{"formula": "TiSn3S2Se6", "sg": "P3m1", "case": "Ti-site Sc (ScTi), substitution level 1/4", "xc": "r2SCAN+D3(BJ)", "remark": "doubtful: the moment doesn't fit the electron count, so bands are partly filled on this k-mesh", "calculated width of the largest electronic gap close to E_F [eV]": 0.297, "calculated energy separation between the highest filled and lowest empty states [eV]": 0.000}
{"formula": "Y2C3N6", "sg": "P-1", "case": "Ir substituting for Y, 1 in 6", "xc": "r2SCAN", "calculated width of the largest electronic gap close to E_F [eV]": 1.555, "calculated energy separation between the highest filled and lowest empty states [eV]": 1.555}
{"formula": "LiLa2CuO2S2", "sg": "P-4m2", "case": "neutral vacancy on the Li sublattice (VLi), 32-atom host supercell", "xc": "HSE06", "calculated width of the largest electronic gap close to E_F [eV]": 3.309, "calculated energy separation between the highest filled and lowest empty states [eV]": 0.000}
{"formula": "ordered Hf0.25Zr0.75O2", "sg": "Cm", "case": "neutral vacancy on the Zr sublattice (VZr) (site 3 of 3), 36-atom host supercell", "xc": "r2SCAN+rVV10", "calculated width of the largest electronic gap close to E_F [eV]": 3.341, "calculated energy separation between the highest filled and lowest empty states [eV]": 0.087}
{"formula": "BeCd3S4", "sg": "I-42m", "case": "Br substituting for S, 5% Br", "xc": "PBEsol", "calculated width of the largest electronic gap close to E_F [eV]": 1.571, "calculated energy separation between the highest filled and lowest empty states [eV]": 0.000}
{"formula": "Ga4SnSb2Te", "sg": "I-42m", "case": "Te-site As (AsTe), substitution level 1/4", "xc": "HSE06", "calculated width of the largest electronic gap close to E_F [eV]": 0.644, "calculated energy separation between the highest filled and lowest empty states [eV]": 0.000}
{"formula": "Al2S3", "sg": "R-3", "case": "Al-site Si (SiAl) (site 2 of 3), substitution level 1/16", "xc": "DD-r2SCANH", "calculated width of the largest electronic gap close to E_F [eV]": 1.864, "calculated energy separation between the highest filled and lowest empty states [eV]": 1.029, "net μ_spin per cell [μ_B]": 1, "largest atomic spin magnetic moment [μ_B]": 0.235, "expt.": "undoped Al2S3 (α, P61): band gap = 4.1 eV (300 K)"}
{"formula": "CdHg4ZnS6", "sg": "Cm", "case": "neutral Zn interstitial, 36-atom cell", "xc": "HSE06", "calculated width of the largest electronic gap close to E_F [eV]": 0.985, "calculated energy separation between the highest filled and lowest empty states [eV]": 0.000}
{"formula": "ordered Mg0.2Zn0.8Te", "sg": "I-4m2", "case": "Te-site Sb (SbTe) (site 1 of 3), substitution level 1/25", "xc": "TM", "calculated width of the largest electronic gap close to E_F [eV]": 1.534, "calculated energy separation between the highest filled and lowest empty states [eV]": 0.000}
{"formula": "KZnB3O6", "sg": "P-1", "xc": "PBEsol", "calculated width of the largest electronic gap close to E_F [eV]": 4.520, "calculated energy separation between the highest filled and lowest empty states [eV]": 4.520}
{"formula": "HfGeSi2O8", "sg": "Immm", "xc": "TM", "calculated width of the largest electronic gap close to E_F [eV]": 2.866, "calculated energy separation between the highest filled and lowest empty states [eV]": 2.866}
{"formula": "In5Al3As8", "sg": "P222", "case": "neutral Al-on-In antisite (site 4 of 4), 32-atom cell", "xc": "GW (G0W0@PBE)", "calculated width of the largest electronic gap close to E_F [eV]": 1.137, "calculated energy separation between the highest filled and lowest empty states [eV]": 1.137}